Simulation summary

* calcium selenate (CaSeO4) (I-4): rSCAN theoretical energy gap 5.1 eV
* Mg3Pt2Au (P4/mmm): HSE06 hybrid DFT theoretical energy gap 0.0 eV
* CaAlGa3O7 (P1), uniaxial strain ε = +2% along [010]: EV93 theoretical energy gap 3.5 eV
* BaSrMgWO6 (F-43m), P = 7.5 GPa: HSE06 hybrid DFT theoretical energy gap 4.4 eV